Simulation summary

monoclinic HfO2, O monovacancy neighboring substitutional Sr on the Hf site, charge -1, spin 1/2, on the O site with 3 Hf at a mean 2.08 Å, about C1 symmetry, nucleus: Sr with 6 O at 2.27 to 2.54 Å, part of the defect, 3.74 Å from the atom with the most spin; r2SCAN on HSE06 geometries (remark: the isotropic part lacks core polarization); isotropic ⁸⁷Sr hyperfine coupling a -82.3 MHz; axial ⁸⁷Sr hyperfine coupling b (A∥ = a + 2b) -7.14 MHz